Compound & Case & Functional & Nearest surface Mo distance from adsorbate H [Å] \\
\hline
atomic H adsorbed on Mo(110) precovered with 12.5 CO per nm² & 1.12 nm² cell & rev-vdW-DF2 & 1.84 \\